| Compound | Space group | System | Method | Remark | Result |
|---|---|---|---|---|---|
| gaseous Ir(OH)2 | - | name: dihydroxoiridium | B2GP-PLYP-D3(BJ)//ωB97X-D3(BJ) | a ground state's spin is unsure | electronic energy of the quartet relative to the doublet 0.01 eV |
| gas-phase reaction ZrCl3(NH2) → ZrCl3 + NH2 | - | - | PBE0-D3(BJ) | not checked against measurements | bond dissociation enthalpy at 298 K 407.2 kJ/mol; reaction entropy at 298 K and 1 bar 136 J/(mol K) |
| pristine Ru(0001) | - | butylamine adsorbed, 1.01 nm² cell | r²SCAN+rVV10 | - | change in the cell's dipole moment on adsorption (positive if its positive end points outward) 0.73 e Å; change in work function on adsorption -1.31 eV; zero-point correction to the adsorption energy 0.02 eV; harmonic entropy of adsorption (250 °C, 1 bar) -190 J/(mol K) |
| monoclinic (P21/c) HfO2 with La on 12.5% of the cation sites and Nb on 12.5% of the cation sites | - | stress-free, one quasi-random Hf24La4Nb4O64 cell | r²SCAN+rVV10 | not checked against measurements | energy relative to the polar Pca21 phase 9.1 meV per formula unit |
| Ir | Fm-3m | Ir-site Sb at the energy barrier top for 1/6[11-2] shear on (111) | r2SCAN | - | Bader charge of Sb (on the site nearest the fault plane) 0.99 e; distance from Sb to its nearest atom (on the site nearest the fault plane) 2.702 Å; Bader charge of Sb (far from the fault) 1.03 e; distance from Sb to its nearest atom (far from the fault) 2.75 Å; relaxation volume (far from the fault) 5.0 Å³ |
| wurtzite GaN | P63mc | defect pair of an As-on-N substitution and a P-on-N substitution, charge +2, atom: Ga with 2 N at 1.85 Å, 1 P at 2.26 Å, 1 As at 2.33 Å and 1 Ga at 2.70 Å, 2.3 Å from the defect | r2SCAN | - | Bader charge of Ga (ground state) 1.28 e; change in the Bader charge of Ga (from the perfect crystal) -0.33 e |
| amorphous InGaZnO4 | - | Ga atom (neighbours O at 1.85, 1.85, 1.87 and 1.87 Å; nearest metal Ga at 3.03 Å; 3.84 Å from the defect) at interstitial H (charge +1; as a hydroxyl; nearest metals Zn at 2.2 Å, Zn at 2.4 Å, In at 2.5 Å, Ga at 2.7 Å and Ga at 2.8 Å) | r2SCAN | such values missed their lab check; a learned potential made the glass | quadrupole coupling C_Q of ⁷¹Ga 14.6 MHz; field-gradient asymmetry η 0.78 |
| gas-phase dissociative electron attachment e⁻ + GeMeI3 → GeMeI2 + I⁻ | - | - | ωB97M-V//ωB97X-D3(BJ) | not checked against measurements | thermochemical threshold energy at 0 K -0.41 eV |
| perovskite LaAlO3 | - | (111) film at -2% biaxial strain, space group C2/m, pseudocubic axes a ≤ b ≤ c | PBEsol | not checked against measurements | lattice constant a 3.733 Å; lattice constant b 3.748 Å; lattice constant c 3.749 Å; volume per formula unit 52.43 Å³; mean bond angle at the anions that join octahedra 168.9 degrees; largest deviation of a cell angle from 90° 1.4 degrees |
| gas-phase dissociation BH2(NMe3) → BH(NMe3) + H | - | - | B2GP-PLYP-D3(BJ)//ωB97X-D3(BJ) | not checked against measurements; a ground state's spin is unsure | bond dissociation energy at 0 K 4.15 eV |
| Cu(hfac)(cod) adsorbed on Al-terminated θ-CuAl2(001) | - | cod: 1,5-cyclooctadiene, hfac: hexafluoroacetylacetonate | rev-vdW-DF2 | this method missed its lab check; a bond is so stretched that an adsorbate may be little more than its pieces; some starts fell apart, so it may be short-lived | adsorption energy (negative if bound) -3.12 eV; formation energy (against Cu(s), CH4(g), H2O(g), HF(g) and H2(g)) 14.83 eV |
| wz-GaN with a cation-site Dy concentration of 8.33% | - | stress-free, one quasi-random Ga44Dy4N48 cell, single domain | HSE06 | not checked against measurements | elastic constant C11 325 GPa; elastic constant C12 132 GPa; elastic constant C13 107 GPa; elastic constant C33 334 GPa; elastic constant C44 90 GPa |
| the aqueous cleavage of the Si-Si bond of SiH(OSiH3)(SiH3)-SiH3 (a cluster model of silicon's native oxide) by F⁻ | - | 3 further explicit waters, etchant at 1 mol/L, associative path | ωB97M-V/SMD//B3LYP-D4 | this method missed its lab check; no saddle was found, so a constrained structure stands in for it | Gibbs energy of the first transition state relative to the separated reactants (Si-F forms, 25 °C) 46.5 kJ/mol; Gibbs energy of the second transition state relative to the separated reactants (Si-Si breaks, 25 °C) 59.4 kJ/mol; Gibbs energy of the third transition state relative to the separated reactants (Si-O forms, 25 °C) 62.1 kJ/mol |
| glassy AlOF | - | reaction Al* + F* + Ga(NMe2)3(g) → Al(NMe2)* + GaF(NMe2)2(g) at a top Al atom (originally bonded to 4 F and 2 O), in a rebuilt form of the surface, 1.39 nm² cell | r²SCAN+rVV10 | not checked against measurements; one site of one small amorphous model | reaction energy of the ligand's uptake 0.05 eV |
| rock salt-type ZnO:Li,Ga (4.17% Li, 4.17% Ga, relative to all cations) | - | stress-free, one quasi-random Zn44Li2Ga2O48 cell | r²SCAN+rVV10 | this method missed its lab check | energy relative to the wurtzite phase 132.4 meV per formula unit |
| a-InGaZnO (In:Ga:Zn = 3:1:1) | - | Ga atom (bonded to 4 O; 3.25 Å from the defect) at interstitial H (charge -1; as a hydroxyl; nearest metals Zn at 2.3 Å, Zn at 2.5 Å, In at 2.5 Å, In at 2.8 Å and Ga at 3.0 Å) | r2SCAN | such values missed their lab check; a learned potential made the glass; metals trap two of the electrons, and in HSE06 such forms are almost never as stable as charge +1; includes a lasting rearrangement of the glass | quadrupole coupling C_Q of ⁷¹Ga 17.6 MHz; field-gradient asymmetry η 0.68 |